First-principles data

We ran r2SCAN+rVV10 on a free-standing (111) slab of polar orthorhombic (Pca21) HfO2 with 5 cation layers (polarization axis c, -1.5% applied biaxial strain, adsorbate-free) (remark: not checked against measurements; includes the effect of the field from its faces' net charge) and found that its excess stress per face along the cell's 7.00 Å edge (positive if tensile) is 3.42 N/m, its excess stress per face perpendicular to the cell's 7.00 Å edge (positive if tensile) is 4.46 N/m and its magnitude of the shear excess stress per face along the cell's 7.00 Å edge is 0.25 N/m.